Simulation summary

compound, symmetry, system, functional, remark, result, expt.
BaCuBi(11-20), "P-6m2, hexagonal", slab thickness = 4.6 Å, HSE06 hybrid DFT, -, calculated VBM–CBM gap 0.95 eV, -
La3Bi2Se, -, "(10-10)-oriented film, approximately 12 Å thick, indexed in the ordered unit cell, with Sb on the outermost Bi sites", r2SCAN meta-GGA, -, density of states N(E) averaged over approximately E_F ± 0.2 eV 0.628 states/eV per atom, -
CoCu2Al4, -, "(100)-oriented film, approximately 12 Å thick, indexed in the ordered unit cell, with Sn on the outermost Al sites", DFT (PBEsol), -, density of states N(E) averaged over approximately E_F ± 0.2 eV 0.521 states/eV per atom, -
NiCu3Al2, P3m1, -, HISS, -, density of states N(E) averaged over approximately E_F ± 0.4 eV 0.293 states/eV per atom, -
ordered Ta0.5Nb0.5FeCoGa, "P-4m2, tetragonal", -, GAM, -, density of states N(E) averaged over approximately E_F ± 0.4 eV 0.660 states/eV per atom; spin polarisation near the Fermi level 39.88 %; largest single-site spin moment (m_max) 0.681 μB, -
ordered CdSi0.5Ge0.5P0.5As1.5, "P1, triclinic", -, PET-MAD-S 1.6+D3(BJ) (machine-learned potential), -, ΔE_f -0.18 eV atom⁻¹, -
Ga4AsSb3, Cm, "Al substituting for Ga (site 2 of 6), 12.5% Al", HSEsol, -, calculated largest eigenvalue gap in the neighborhood of the Fermi level 0.890 eV; calculated energy of the lowest unoccupied state relative to the highest occupied state 0.890 eV, "undoped GaAs0.25Sb0.75 (alloy, F-43m): band gap = 0.68 eV (polycrystal, 300 K, optical)"
CrIr4(001), "I4/m, tetragonal", slab thickness = 5.7 Å, r2SCAN meta-GGA, -, density of states N(E) averaged over approximately E_F ± 0.2 eV 0.996 states/eV per atom; spin polarisation near the Fermi level 15.58 %; largest single-site spin moment (m_max) 3.441 μB, -
SrPd3Si, P4/nmm, "neutral Sr vacancy, 40-atom cell, from the pure elements", HSE06 hybrid DFT, doubtful: it includes the strain energy of another functional's geometry, formation energy E_f 4.20 eV, -
MgMnSn4, Fmmm, "neutral Mn vacancy, 24-atom cell", r2SCAN meta-GGA, -, average outward relaxation of the first-neighbor shell around the defect -0.032 Å; largest atomic shift in the host crystal 0.070 Å, -
GaTeSiAs, "P3m1, trigonal", "two-dimensional (2D) nanosheet, 4L", HSE06+D3, -, mean distance to the closest neighbouring atom 2.453 Å; thickness between the outermost atoms 29.71 Å; average spacing between neighboring layers 8.318 Å, -
ordered LaP0.2As0.8(100), "Immm, orthorhombic", slab thickness = 8.6 Å, DFT-LDA, -, workfunction 3.43 eV, -
La2ZrScBiSb, "Imm2, orthorhombic", -, HSE06 hybrid DFT, -, calculated VBM–CBM gap 0.00 eV, -
MgHfNiZn, F-43m, "In substituting for Mg, 1 in 8", HSE06 hybrid DFT, -, density of states N(E) averaged over approximately E_F ± 0.4 eV 0.367 states/eV per atom, -
Cu2GeO3(010), "Cc, monoclinic", slab thickness = 10.6 Å, vdW-DF2, doubtful: it includes the strain energy of another functional's geometry, specific surface energy 0.79 J/m², -
Mg3Zn4Se7, "R3m, rhombohedral", "Al-for-Zn substitution (AlZn) (site 3 of 4), x_Al = 8.33%", r2SCAN+rVV10, -, calculated energy of the lowest unoccupied state relative to the highest occupied state 0.000 eV, -
Li2BaMg2Si2, R-3m, "Au substituting for Li, 1 in 14", BEEF-vdW, doubtful: it includes the strain energy of another functional's geometry, energy of substitution -0.33 eV, -
MgHgS2, Pmn21, -, HSE06 hybrid DFT, -, calculated VBM–CBM gap 1.90 eV, -
ordered HgSe0.2Te0.8, "Cm, monoclinic", "Ag-for-Hg substitution (AgHg) (site 5 of 5), sublattice concentration 1/15", r2SCAN+SOC, doubtful: it includes the strain energy of another functional's geometry, energy of substitution 0.44 eV, -
Tl2RuCl2Br4(110), "C2/m, monoclinic", slab thickness = 17.0 Å, r2SCAN meta-GGA, -, IP 6.09 eV, -
wurtzite MgSe, P63mc, "C substituting for Se, 1 in 24", r2SCAN meta-GGA, "doubtful: differences from other cells or methods may come from unequal k-meshes, smearings or other settings", largest single-site spin moment (m_max) 1.199 μB, -
Mg5PdCu4, "P4/mmm, tetragonal", -, PET-OMat-S (machine-learned potential), -, average volume per atom 15.7 Å³/atom, -
Hf3NiGe2, "Pnma, orthorhombic", -, DFT (PBEsol), -, average volume per atom 17.3 Å³/atom, -
Y2AuAg3, "P4mm, tetragonal", "Ca-for-Y substitution (CaY) (next to 6 Ag and 4 Au), sublattice concentration 1/8", r2SCAN+SOC, -, density of states N(E) averaged over approximately E_F ± 0.4 eV 0.355 states/eV per atom, -
ScTi2Sb, "Cmcm, orthorhombic", -, DFT (PBEsol), -, average volume per atom 19.5 Å³/atom, -
ordered Hf0.5Ti0.5Si2, "Pmma, orthorhombic", -, PET-OMat-S (machine-learned potential), without LO-TO splitting, highest optical phonon frequency at Γ 439 1/cm, -
Fe4Co(001), "Fmmm, orthorhombic", slab thickness = 9.9 Å, HSE06 hybrid DFT, -, calculated VBM–CBM gap 0.00 eV, -
Hf6MoAl, "I4/mmm, tetragonal", -, N12, -, density of states N(E) averaged over approximately E_F ± 0.2 eV 0.848 states/eV per atom, -
SrAgZnSi2(100), "I-4m2, tetragonal", slab thickness = 4.3 Å, DFT (PBEsol), -, workfunction 3.57 eV, -
MgTi3N, "R-3m, rhombohedral", "Hf-for-Ti substitution (HfTi), sublattice concentration 1/21", r2SCAN meta-GGA, -, energy of substitution 0.27 eV, -
W5As4(110), "I4/m, tetragonal", slab thickness = 6.8 Å, rev-vdW-DF2, -, density of states N(E) averaged over approximately E_F ± 0.2 eV 0.707 states/eV per atom, -
CsIF, I4/mmm, "(110) surface, 6.2 Å film", DFT (PBEsol), -, IP 5.19 eV, -